NaBeCrTe₃ in Cmcm by r²SCAN+rVV10 => chromium site moment 3.24 Bohr magnetons
AmSI in R3̄m by r²SCAN+rVV10 => americium site moment 5.85 Bohr magnetons, sulfur site moment -0.13 Bohr magnetons, iodine site moment -0.08 Bohr magnetons
Sc₄CoBi in C2/c by r2SCAN => cobalt site moment -0.16 Bohr magnetons
YCu₂PuO₂S₂ in P4mm by r2SCAN => plutonium site moment 4.30 Bohr magnetons
Y2CrVO8 in F222 by r²SCAN+U => chromium site moment 0.78 Bohr magnetons
Ba₂B₁₂H₁₂ in Fm3̄ by r2SCAN => barium site moment 0.09 Bohr magnetons
Co5Si in Pmmn by r2SCAN => silicon site moment -0.04 Bohr magnetons
Ni₂Pd₂Cu in Cmmm by r2SCAN => nickel site moment 0.86 Bohr magnetons, palladium site moment 0.19 Bohr magnetons